## gaseous GaMe2Et, name: ethyldimethylgallium
ωB97M-V without VV10//ωB97X-D3(BJ) results
remark: not checked against measurements
rotationally averaged electronic polarisability in the static limit: 12.1 Å^3

## decomposition of surface-bound Nb(CH3)3Cl to surface-bound Nb(CH3)2Cl and CH3 on silicon-terminated NbSi2(10-12)
optB88-vdW//rev-vdW-DF2 results
remark: this method puts whole depositions too far uphill; the surface itself rearranges
surface reaction energy ΔE, each adsorbate in its own cell: -1.40 eV

## Ti,C-codoped wurtzite Al0.67Sc0.33N with 2.08% of the cation sites occupied by Ti and 2.08% of the anion sites by C, relaxed lattice parameters and positions (zero stress), one Al31Sc16TiCN47 SQS, no configurational averaging
r2SCAN+rVV10 results
ε11^S (static, ⊥ c): 9.66
ε33^S (static): 13.48

## the gas-phase dissociative electron attachment e⁻ + GaH2I → GaH2 + I⁻
PBE0-D3(BJ)//ωB97X-D3(BJ) results
remark: not checked against measurements
0 K thermochemical threshold energy: 0.32 eV

## ordered PbZr0.5Ti0.5O3 [R3m], F at an interstitial site, Δμi = 0 for all elements, relative to the elemental phases
HSE06 results
remark: a lower state may be missing; the guest may have taken a host atom's site; not checked against measurements
formation energy at the VBM for charge state +1: -2.08 eV

## reaction Ti(N(CH3)2)2Cl2(g) + 4 Al(CH3)2Cl(g) + 3/2 H2(g) → TiAl(s) + 3 Al(CH3)Cl2(g) + 2 CH3NCH2(g) + 5 CH4(g)
r2SCAN+rVV10//rev-vdW-DF2 results
remark: this method missed its lab check, putting depositions too far uphill
electronic contribution to the reaction energy: 0.21 eV
free energy change of the reaction at 200 °C, 1 bar of each gas: -1.44 eV
free energy change of the reaction at 300 °C, 1 bar of each gas: -1.79 eV
free energy change of the reaction at 400 °C, 1 bar of each gas: -2.13 eV

## cleavage of the Si–C bond in Si(CH2SiH3)2(OH)-CH2SiH3 (model cluster for SiC or SiCO) by aqueous F⁻, associative pathway, 3 additional explicit waters, etchant concentration 1 mol/L
r2SCAN-D4/SMD//B3LYP-D4 results
remark: this method missed its lab check
Gibbs free energy of the reactant complex relative to the separated reactants at 25 °C: 16.5 kJ mol⁻¹
G_rel of the intermediate (adduct, 25 °C, separated reactants as reference): 62.9 kJ mol⁻¹
G(TS2) − ΣG(isolated reactants) for Si–C bond breaking with H transfer at 25 °C: 138.6 kJ mol⁻¹
relative free energy of the product complex (PC) at 25 °C, with the sum of the isolated reactants set to zero: -51.3 kJ mol⁻¹

## gas-phase dissociative electron attachment e⁻ + LaHEt2 → LaEt2⁻ (rearranged) + H
r2SCAN-D4//ωB97X-D3(BJ) results
remark: not checked against measurements
0 K thermochemical threshold energy: 2.37 eV

## Ta at the Σ3 (111)[1-10] symmetric tilt grain boundary (coherent twin) in fcc Cu, substituting for Cu, 3.01 solute atoms per nm²
LAK + Landauer transport results
remark: the same calculation in r2SCAN missed its lab check on pure metals' clean boundaries; the solute hardly binds there; the solute's site lies off the boundary plane; may not be converged
ΔRA relative to the clean boundary: 0.761 fΩ m²
resistance-area product: 0.787 fΩ m²
mean electron reflection probability: 46.7 %
conductance per area from the Landauer formula: 0.5944 ×10¹⁵ S/m²

## Zn substituting for one Mo atom in the first layer of the Mo(110) surface
RPBE on rescaled rev-vdW-DF2 geometries results
remark: the same calculation in rev-vdW-DF2 missed its lab check on pure metals
E_f(Zn_Mo) with respect to solid Zn and Mo: -0.50 eV
energy change on moving the impurity to this site from an equivalent site 4.4 Å below the surface: -1.03 eV

## the reaction Rh(CH2CHCHCH2)(Cp)* + O* → Rh(CH2CHCCH2)(Cp)* + OH* on Rh(211)
r2SCAN+rVV10//rev-vdW-DF2 results
remark: this method puts whole depositions too far uphill; the slab's lower magnetic state isn't used
surface reaction energy ΔE, each adsorbate in its own cell: -0.97 eV

## gaseous CoH(CO)3, name: tricarbonylhydridocobalt
B2GP-PLYP-D3(BJ)//ωB97X-D3(BJ) results
remark: not checked against measurements; the double hybrid and the other functionals disagree; spin-contaminated
electron affinity (adiabatic): 0.69 eV
vertical detachment energy of the anion: 1.29 eV

## reaction Ru(dmbd)* → Ru* + dmbd* on Ru(10-11), dmbd: 2,3-dimethylbutadiene
harmonic transition-state theory on rev-vdW-DF2 results
remark: this method missed its lab check on barriers; an earlier saddle may be higher
log10(kf/s⁻¹) at 200 °C: 8.0
log10(kf/s⁻¹) at 300 °C: 8.8
log10(kf/s⁻¹) at 400 °C: 9.3
common logarithm of the rate constant of the back reaction in s⁻¹ per site, at 300 °C and unit coverages: 7.1

## amorphous indium gallium zinc oxide (In:Ga:Zn = 5:1:6 in atomic ratio) with interstitial hydrogen, charge 0, with H bonded to Zn at 1.78 Å, Zn at 1.91 Å, In at 2.09 Å, Zn at 2.15 Å, and 2.14 Å from the nearest O
r2SCAN results
remark: a learned potential made the glass
net charge on H by Bader partitioning: -0.24 e

## CoAl [Pm-3m], unsupported nanowire of diameter 1.06 nm with its axis along [111], made, 38 atoms per unit cell, composition Al19Co19
PBEsol results
remark: not checked against measurements
formation energy per atom relative to the parent bulk crystal at 0 K: 0.735 eV per atom
excess energy normalized by the nominal surface area at 0 K: 2.76 J m⁻²

## amorphous In-Zn oxide (In:Zn = 1:3), O atom (neighbours Zn at 1.94 Å (which has 4 O), Zn at 2.00 Å (4 O), In at 2.12 Å (6 O), In at 2.15 Å (6 O)), defect-free, quenched sample 4, 1 eV broadening, energy scale calibrated to ZnO's measured peak
LAK with a full core hole on r2SCAN geometries results
remark: not checked against measurements; a learned potential made the glass
O K-edge absorption intensity at the top of peak 1 of 2 (as a cross section): 1.20 Mb
absolute height of the 2nd of 2 peaks in the oxygen K-edge absorption spectrum: 0.96 Mb

## Pt(MeCp)Me3 adsorbed on W(110), with half a layer of O in threefold hollows (2×1), 0.88 intact molecules per nm²
r2SCAN+rVV10 results
surface deformation energy: 0.03 eV
adsorbate distortion energy: 0.03 eV
interaction energy of adsorbate and substrate frozen in their adsorbed geometries: -1.01 eV
dispersion component of the adsorption energy from the nonlocal correlation functional: -0.63 eV

## low-density non-crystalline InGaZnO4 (mass density 5.53 g/cm³), Zn atom (bonded to 4 O; 3.75 Å from the defect) at an O vacancy holding one H (charge -1; as H on metal; the missing O was bonded to 2 In and 1 Ga; nearest metals In at 1.9 Å, Ga at 1.9 Å, In at 2.1 Å, Zn at 3.9 Å and Zn at 3.9 Å)
HSE06 on r2SCAN geometries results
remark: such values missed their lab check; a learned potential made the glass; metals trap two of the electrons, and in HSE06 such forms are almost never as stable as charge +1
⁶⁷Zn NQCC (C_Q): -27.5 MHz

## aqueous equilibrium [Cu(SO4)(H2O)3]⁻ ⇌ [Cu(SO4)(OH)]²⁻ + 2 H2O + H⁺, ligand, in any protonation state: sulfate
LC-ωPBE-D3(BJ)/SMD//B3LYP-D4 with no outer waters and a literature proton hydration energy results
remark: the same calculation in ωB97M-V/SMD missed its lab check; the method's mean absolute error on like measurements is 4.1 log units
acid dissociation constant (pKa) at 25 °C: 7.9

## reaction Ti(CH3)2Cp2* → Ti(CH3)2(Cp)* + (Cp)* on Al-terminated Al3Ti(110)
RPBE//rev-vdW-DF2 results
remark: it probably has a faster way to split; only an estimate, as no saddle converged
saddle-point energy with respect to the gaseous reactant: 2.22 eV

## reaction Si3H8* + Cl* → SiH3SiH2SiH2* + HCl* on Si-terminated ZrSi2(021) (axes c < a < b)
rev-vdW-DF2 results
remark: this method missed its lab check; a pose with a barely broken bond is lower; a lower minimum lies just before the saddle; probably too high; only an estimate, as no saddle converged; further bonds break past the saddle
reaction barrier referenced to the separately adsorbed reactants: 0.80 eV

## amorphous gallium zinc oxide with an atomic Ga:Zn ratio of 1:5, O vacancy (charge +1; the missing O was bonded to 5 Zn; nearest metals Zn at 2.2 Å, Zn at 2.2 Å, Zn at 2.3 Å, Zn at 2.4 Å and Zn at 2.7 Å)
HSE06 on r2SCAN geometries results
remark: not checked against measurements; a learned potential made the glass; it may ionize in a larger cell; this form is never the stable one in HSE06
rms width of the whole ESR spectrum from In, Ga and H hyperfine coupling: 2.1 mT
square root of the second central moment of the full EPR spectrum due to In, Ga and H hyperfine interactions without the nucleus contributing most: 1.1 mT
unpaired-spin participation ratio relative to the cell size (about 150 atoms): 0.070

## acid attack by aqueous H3O⁺ on the silicon nitride model cluster Si(NH2)(OH)2-NHSiH3 with hydrolysis of its Si–N bond, associative pathway, 3 additional explicit waters, etchant concentration 1 mol/L
ωB97M-V/C-PCM//B3LYP-D4 results
remark: this method missed its lab check; in ωB97M-V/SMD it lies below a neighboring minimum, so is no barrier from that side
ΔG(separated reactants → TS2) at 25 °C (H transfer): -3.7 kJ mol⁻¹

## beta-Si3N4 [P63/m], B on Si's site, charge 0, spin 1/2, about Cs symmetry, nucleus: N with 1 B at 1.58 Å and 2 Si at 1.73 Å, 2.64 Å from the atom with the most spin, mean of 2 alike
HSE06 results
a_iso(¹⁴N): 2.16 MHz
¹⁴N dipolar HFCC A_dip (A∥ = A_iso + 2A_dip): 1.28 MHz
CQ(¹⁴N): -2.60 MHz
EFG asymmetry parameter η: 0.40
∫(ρ↑ − ρ↓) dV over the atom's Voronoi cell: 0.020 electrons
site-projected net spin of s character (PAW sphere): 0.001 electrons